ωB97X-D3(BJ) gives the gas-phase protolysis Ir(EtCp)(chd) + HCOOH → Ir(HCOO)(chd) + EtCpH (EtCpH: 1-ethylcyclopentadiene, chd: 1,3-cyclohexadiene) a d(Ir–O) of the new bond in the first product of 2.16 Å, a first-product Mayer bond order for the newly created Ir–O bond of 0.81, a Hirshfeld partial charge on the Ir atom of the first product of 0.19 e, a r(H–C) for the bond formed in the second product of 1.11 Å and a BO_Mayer(H–C) of the new bond in product 2 of 0.92. ωB97X-D3(BJ) predicts that an intermediate of the gas-phase ligand exchange Ir(acac)(CO)2 + Si2H6 → IrH(CO)2 + CH3C(O)CHC(CH3)OSiH2SiH3 (singlet, whose only reacting bonds are the old Ir-O and the new Ir-H; acac: acetylacetonate) has a distance between the Ir and O atoms whose bond is broken in the reaction of 2.07 Å, a MBO(Ir–O) for the bond broken during the reaction of 0.72, a distance between the Si and H atoms whose bond is broken in the reaction of 2.68 Å, a MBO(Si–H) for the bond broken during the reaction of 0.07, a separation of the iridium and hydrogen atoms between which the reaction forms a bond of 1.61 Å and an iridium-hydrogen bond order from Mayer analysis for the bond that the reaction forms of 0.83. ωB97X-D3(BJ) gives the gas-phase protolysis Ir(acac)(CO)2 + N2H4 → Ir(NH2NH)(CO)2 + Hacac (Hacac: acetylacetone (enol), acac: acetylacetonate) an Ir–O bond distance (reacting bond, first reactant) of 2.04 Å, a Mayer bond order (MBO) of the reactive Ir–O bond in the first reactant of 0.94, an Ir Hirshfeld charge (first reactant) of 0.09 e, a H–N interatomic distance for the bond undergoing reaction in the second reactant of 1.02 Å and a H-N Mayer BO (reacting bond, reactant 2) of 0.99. ωB97X-D3(BJ) gives the gas-phase silylation Ir(acac)(CO)2 + SiH4 → Ir(SiH3)(CO)2 + Hacac (Hacac: acetylacetone (enol), acac: acetylacetonate) an Ir–O bond distance (reacting bond, first reactant) of 2.04 Å, a Mayer bond order (MBO) of the reactive Ir–O bond in the first reactant of 0.94, an Ir Hirshfeld charge (first reactant) of 0.09 e, a H–Si interatomic distance for the bond undergoing reaction in the second reactant of 1.48 Å and a H-Si Mayer BO (reacting bond, reactant 2) of 0.96.